r²SCAN+rVV10 gives Ba₃N₂H₄ [R3̄m] a calculated density of 4.58 g/cm3, an energy relative to the most stable decomposition products of 52 meV atom⁻¹ and a cohesive energy per atom of 3.54 eV atom⁻¹.
DFT (r2SCAN) predicts that NdRu₂Si₂ [I4/mmm] has a calculated density of 7.75 g/cm3, an energy relative to the most stable decomposition products of -173 meV atom⁻¹ and a DOS at the Fermi level of 0.41 per eV per atom.
DFT (r2SCAN) predicts that LiAl₂ [Fd3̄m] has a calculated density of 1.84 g/cm3, an energy relative to the most stable decomposition products of 94 meV atom⁻¹, a cohesive energy per atom of 2.96 eV atom⁻¹ and a DOS at the Fermi level of 0.37 per eV per atom.
r²SCAN+D4 gives titanium diselenide [R3̄m] a calculated density of 4.95 g/cm3 and a DOS at the Fermi level of 0.176 per eV per atom. In experiments on TiSe2 (hexagonal, P-3m1), the density is 5.26 g/cm³.
DFT (r2SCAN) predicts that HgNbO₃ [I4₁22] has a calculated density of 7.43 g/cm3, an energy relative to the most stable decomposition products of 15 meV atom⁻¹ and a cohesive energy per atom of 5.23 eV atom⁻¹.
DFT (r2SCAN) gives Ba2InSbO6 [Fm-3m] a calculated density of 7.08 g/cm3, an energy relative to the most stable decomposition products of -73 meV atom⁻¹ and a cohesive energy per atom of 5.02 eV atom⁻¹. Experimentally, Ba2InSbO6 (tetragonal) has a density of 7.33 g/cm³.
vdW-DF-cx gives Sr₃Cu₂O₄Br₂ [I4/mmm] a calculated density of 5.45 g/cm3, an energy relative to the most stable decomposition products of -4 meV atom⁻¹ and a DOS at the Fermi level of 0.14 per eV per atom.
DFT (r2SCAN) predicts that MgIr₄Al₃ [P4/mmm] has a calculated density of 13.25 g/cm3, a cohesive energy per atom of 6.06 eV atom⁻¹ and a DOS at the Fermi level of 0.139 per eV per atom.
DFT (r2SCAN) gives CsIrPbH6 [R3m] a calculated density of 6.02 g/cm3, an energy relative to the most stable decomposition products of 2 meV atom⁻¹ and a cohesive energy per atom of 2.95 eV atom⁻¹.
DFT-PBEsol predicts that MgTlIn2 [P4/mmm] has a calculated density of 7.72 g/cm3 and a DOS at the Fermi level of 0.38 per eV per atom.
r²SCAN+D4 gives H3SI [P63mc] a calculated density of 2.68 g/cm3.
DFT (r2SCAN) gives half-Heusler ZrPdBi a calculated density of 9.80 g/cm3, an energy relative to the most stable decomposition products of 123 meV atom⁻¹, a cohesive energy per atom of 4.50 eV atom⁻¹ and a DOS at the Fermi level of 0.71 per eV per atom.
DFT (r2SCAN) gives LiGeP [P6₃mc] a calculated density of 3.25 g/cm3 and a cohesive energy per atom of 3.30 eV atom⁻¹.
DFT-PBE predicts that Pt2InAl [I4/mcm] has a calculated density of 13.00 g/cm3, an energy relative to the most stable decomposition products of 174 meV atom⁻¹, a cohesive energy per atom of 4.80 eV atom⁻¹ and a DOS at the Fermi level of 0.32 per eV per atom.
DFT (r2SCAN) gives Cs₂LiVS₄ [Fddd] a calculated density of 3.05 g/cm3, an energy relative to the most stable decomposition products of 21 meV atom⁻¹ and a cohesive energy per atom of 3.83 eV atom⁻¹.
DFT (r2SCAN) gives NaLi2PS4 [Pna21] a calculated density of 1.81 g/cm3, an energy relative to the most stable decomposition products of 28 meV atom⁻¹ and a cohesive energy per atom of 3.49 eV atom⁻¹.
r²SCAN+rVV10 gives PbMgF4 [Cmc21] a calculated density of 6.41 g/cm3, an energy relative to the most stable decomposition products of 16 meV atom⁻¹ and a cohesive energy per atom of 4.63 eV atom⁻¹.
DFT (r2SCAN) gives ordered Cs₀.₅Li₀.₅F [C2/c] a calculated density of 4.17 g/cm3, an energy relative to the most stable decomposition products of -5 meV atom⁻¹ and a cohesive energy per atom of 4.02 eV atom⁻¹.
r²SCAN+rVV10 gives ordered Ba₀.₅Ca₀.₅TeS₃ [R3] a calculated density of 3.63 g/cm3, an energy relative to the most stable decomposition products of 69 meV atom⁻¹ and a cohesive energy per atom of 3.76 eV atom⁻¹.
DFT (r2SCAN) gives Hg₂Nb₂O₆Se [C2] a calculated density of 7.76 g/cm3, an energy relative to the most stable decomposition products of 54 meV atom⁻¹ and a cohesive energy per atom of 4.97 eV atom⁻¹.
r²SCAN+rVV10 predicts that HfSb₂S₅ [C2/m] has a calculated density of 5.11 g/cm3, an energy relative to the most stable decomposition products of 12 meV atom⁻¹ and a cohesive energy per atom of 4.32 eV atom⁻¹.
r²SCAN+rVV10 gives α-potassium tetrabromozincate a calculated density of 3.44 g/cm3, an energy relative to the most stable decomposition products of -17 meV atom⁻¹ and a cohesive energy per atom of 2.95 eV atom⁻¹.
DFT-PBEsol predicts that NaYPd₂Sb₂ [P6₃/mmc] has a calculated density of 7.64 g/cm3 and a DOS at the Fermi level of 0.47 per eV per atom.
r²SCAN+rVV10 predicts that Cs₂Zn₃GaSb₄ [C222] has a calculated density of 5.59 g/cm3, an energy relative to the most stable decomposition products of 4 meV atom⁻¹, a cohesive energy per atom of 2.44 eV atom⁻¹ and a DOS at the Fermi level of 0.23 per eV per atom.
DFT-PBEsol gives LiV₄N₅ [C2/m] a calculated density of 5.64 g/cm3 and a DOS at the Fermi level of 0.50 per eV per atom.
r²SCAN+rVV10 gives LaAs2 [Cc] a calculated density of 6.35 g/cm3, an energy relative to the most stable decomposition products of -29 meV atom⁻¹ and a cohesive energy per atom of 4.70 eV atom⁻¹. As measured, LaAs2 (high-temperature LaAs2 type (above 750 C), C2/c) has a density of 6.389 g/cm³ (B2/b setting, gamma = 135.16 deg, X-ray diffraction).
r²SCAN+rVV10 predicts that BaGa₂Br₅Cl [P2₁2₁2₁] has a calculated density of 4.32 g/cm3, an energy relative to the most stable decomposition products of -3 meV atom⁻¹ and a cohesive energy per atom of 3.40 eV atom⁻¹.
r²SCAN+rVV10 gives Ca₂Sb [I4/mmm] a calculated density of 3.58 g/cm3, an energy relative to the most stable decomposition products of -3 meV atom⁻¹ and a cohesive energy per atom of 3.47 eV atom⁻¹. In the lab, Ca2Sb (I4mm) shows a density of 3.65 g/cm³ (single crystal).
DFT (r2SCAN) gives LaNi₃Pt₂ [Cmmm] a calculated density of 12.31 g/cm3, an energy relative to the most stable decomposition products of -17 meV atom⁻¹, a cohesive energy per atom of 5.48 eV atom⁻¹ and a DOS at the Fermi level of 0.64 per eV per atom.
DFT (r2SCAN) predicts that Cd₂GaTe₂I₃ [P3m1] has a calculated density of 5.42 g/cm3, an energy relative to the most stable decomposition products of 40 meV atom⁻¹ and a cohesive energy per atom of 2.24 eV atom⁻¹.
r²SCAN+D4 gives vanadyl hydroxide [C2/c] a calculated density of 3.34 g/cm3. Experiment gives VO(OH)2 (C2/c) a density of 3.24 g/cm³ (duttonite, calculated from X-ray cell).
r²SCAN+rVV10 predicts that CsSnCl3 [P63/mmc] has a calculated density of 3.58 g/cm3, an energy relative to the most stable decomposition products of 83 meV atom⁻¹ and a cohesive energy per atom of 3.28 eV atom⁻¹. Experiment gives CsSnCl3 (monoclinic, P21/c) a density of 3.45 g/cm³ (single crystal, directly measured density).